amorphous InGaZnO4, O atom (bonded to 2 Ga and 1 Zn at 1.83 to 1.94 Å), defect-free, quenched sample 5 / HSE06 on r²SCAN geometries (remark: such values missed their lab check; a learned potential made the glass) / electric quadrupole coupling constant C_Q of the O-17 nucleus: 5.31 MHz